Simulation summary

B3LYP-D4/C-PCM with no outer waters run on aqueous [Cu(C₃H₄N₂)₃(H₂O)₂]²⁺ ion, square pyramidal, doublet, ligand bound by 3 ring N, protonated at ring N ×3; ligand, in any protonation state: imidazole finished: shortest bond length from Cu to the ligand's ring N = 1.986 Å, longest bond length from Cu to the ligand's ring N = 2.004 Å, shortest bond length from Cu to water = 2.097 Å, longest bond length from Cu to water = 2.324 Å